1. Al2GaB3P6 (space group Cm): DFT-LDA (remark: doubtful: it includes the strain energy of another functional's geometry) formation energy referenced to the R3m phases of GaBP$_2$ and AlBP$_2$ 0.904 meV per atom